With r²SCAN on HSE06 geometries, we obtain for B on C's site next to B on Si's site in 3C-SiC in F-43m (3C polytype, charge +1, spin 1/2, about Cs symmetry, nucleus: Si with 3 C at 1.85 to 1.88 Å and 1 B at 1.99 Å, 1.99 Å from the atom with the most spin, mean of 2 alike) (remark: probably depends on the cell's size; the isotropic part lacks core polarization) a Si-29 contact hyperfine constant of 4.04 MHz and an anisotropic ²⁹Si hyperfine constant b (A∥ = a + 2b) of -9.27 MHz.